DFT results

TlCmS2 (space group R-3m) was studied in DFT-HSE06, where its calculated smallest direct gap equals 2.32 eV and its calculated SOC-corrected band gap equals 2.17 eV.

RbOsF8 (space group P4/nmm) was studied in DFT-HSE06, where its calculated smallest direct gap equals 2.89 eV.

Within DFT-HSE06, CaInPuCl6 (space group P-31c) is found to have a calculated smallest direct gap of 3.24 eV.

platinum diselenide (space group Pnma, no. 62) was studied in DFT-HSE06, where its calculated smallest direct gap equals 0.89 eV, its calculated SOC-corrected band gap equals 0.20 eV and its calculated lowest direct energy gap with spin–orbit effects equals 0.87 eV. Measurements on PtSe2 (1T, P-3m1) find a band gap of 0.62 eV (film, bilayer, scanning tunneling spectroscopy).

Cd$_2$Co$_3$O$_8$ (space group P-1, no. 2) was studied in DFT-HSE06, where its calculated smallest direct gap equals 2.44 eV.

Within GW (G0W0@r2SCAN), orthorhombic silver tantalate is found to have a calculated smallest direct gap of 3.51 eV, a quasiparticle residue at the top of the valence band of 0.75, a quasi-particle pole strength at the conduction band bottom of 0.80, a calculated SOC-corrected band gap of 3.43 eV and a calculated lowest direct energy gap with spin–orbit effects of 3.43 eV.

Within DFT-HSE06, Gd4Al4O11 (space group P1) is found to have a calculated smallest direct gap of 2.65 eV.

Within DFT-HSE06, BaCaLaBiO6 (space group P-1) is found to have a calculated smallest direct gap of 3.81 eV, a calculated SOC-corrected band gap of 3.43 eV and a calculated lowest direct energy gap with spin–orbit effects of 3.85 eV.

Within DFT-HSE06, PdSb2S4 (space group P21/c) is found to have a calculated smallest direct gap of 1.64 eV, a calculated SOC-corrected band gap of 1.40 eV and a calculated lowest direct energy gap with spin–orbit effects of 1.63 eV.

CsV(PO$_4$)$_2$ (space group C2/m, no. 12) was studied in DFT-HSE06, where its calculated smallest direct gap equals 2.31 eV and its calculated SOC-corrected band gap equals 2.28 eV.

K3La3USe8 (space group R-3m, rhombohedral) was studied in r2SCAN+rVV10, where its calculated smallest direct gap equals 1.00 eV and its calculated SOC-corrected band gap equals 0.84 eV.

Within DFT-HSE06, molybdenum trifluoride (space group R-3c, no. 167) is found to have a calculated smallest direct gap of 4.11 eV.

Within DFT-HSE06, Cs$_3$KTe$_2$O$_8$ (space group P-3m1, no. 164) is found to have a calculated smallest direct gap of 4.94 eV, a calculated SOC-corrected band gap of 4.91 eV and a calculated lowest direct energy gap with spin–orbit effects of 4.93 eV.

Within DFT-HSE06, BiPtAlO$_6$ (space group P-31c, no. 163) is found to have a calculated smallest direct gap of 1.10 eV, a calculated SOC-corrected band gap of 0.56 eV and a calculated lowest direct energy gap with spin–orbit effects of 0.95 eV.

C$_{32}$H$_{22}$F$_{10}$N$_2$O$_6$ (space group P-1, no. 2) was studied in DFT-HSE06, where its calculated smallest direct gap equals 3.57 eV and its calculated SOC-corrected band gap equals 3.54 eV.

Within r2SCAN+U, Pb$_2$ZnNpO$_6$ (space group P2$_1$/c, no. 14) is found to have a calculated smallest direct gap of 2.21 eV and a calculated SOC-corrected band gap of 1.80 eV.

ZnIrF6 (space group P-31c) was studied in DFT-HSE06, where its calculated smallest direct gap equals 2.14 eV.

MgAlON (space group Pca2$_1$, no. 29) was studied in GW (G0W0@r2SCAN), where its calculated smallest direct gap equals 5.34 eV, its quasiparticle residue at the top of the valence band equals 0.79 and its quasi-particle pole strength at the conduction band bottom equals 0.84.

Within DFT-HSE06, C17H15NS (space group P21) is found to have a calculated smallest direct gap of 3.40 eV and a calculated SOC-corrected band gap of 3.40 eV.

Within DFT-HSE06, Ba$_2$V$_2$F$_{11}$ (space group P3$_2$, no. 145) is found to have a calculated smallest direct gap of 1.91 eV.

MgIn$_2$SnAs$_4$ (space group I-42m, no. 121) was studied in GW (G0W0@r2SCAN), where its calculated smallest direct gap equals 1.01 eV, its quasiparticle residue at the top of the valence band equals 0.74, its quasi-particle pole strength at the conduction band bottom equals 0.77, its calculated SOC-corrected band gap equals 0.91 eV and its calculated lowest direct energy gap with spin–orbit effects equals 0.91 eV.

SrSnS$_2$ (space group Cm, no. 8) was studied in DFT-HSE06, where its calculated smallest direct gap equals 0.84 eV, its calculated SOC-corrected band gap equals 0.84 eV and its calculated lowest direct energy gap with spin–orbit effects equals 0.84 eV.

Within DFT-r2SCAN, SrMg$_2$MoN$_4$ (space group Pmn2$_1$, no. 31) is found to have a calculated smallest direct gap of 3.38 eV.

Sr$_2$BiPtO$_6$ (space group C2/m, no. 12) was studied in DFT-HSE06, where its calculated smallest direct gap equals 1.85 eV.

C$_{12}$H$_{21}$NO (space group P-1, no. 2) was studied in DFT-HSE06, where its calculated smallest direct gap equals 6.85 eV and its calculated SOC-corrected band gap equals 6.83 eV.

Within DFT-HSE06, TlAgCoBr$_4$ (space group I-4, no. 82) is found to have a calculated smallest direct gap of 3.27 eV and a calculated SOC-corrected band gap of 3.08 eV.

MnSn$_4$Te$_5$ (space group I4, no. 79) was studied in DFT-HSE06, where its calculated smallest direct gap equals 0.60 eV and its calculated SOC-corrected band gap equals 0.37 eV.

Ag$_2$CuF$_6$ (space group P2$_1$/c, no. 14) was studied in r2SCAN+U, where its calculated smallest direct gap equals 1.03 eV.

K$_2$LiFeH$_6$ (space group P-3m1, no. 164) was studied in DFT-r2SCAN, where its calculated smallest direct gap equals 1.30 eV.

Within DFT-HSE06, MgGaAlO$_4$ (space group P4$_1$22, no. 91) is found to have a calculated smallest direct gap of 5.60 eV and a calculated SOC-corrected band gap of 5.60 eV.

Within DFT-HSE06, KEuPd$_2$F$_8$ (space group I422, no. 97) is found to have a calculated smallest direct gap of 1.85 eV.

Cs$_2$TiGe$_3$O$_9$ (space group P6$_3$/m, no. 176) was studied in DFT-HSE06, where its calculated smallest direct gap equals 5.00 eV and its calculated SOC-corrected band gap equals 4.93 eV.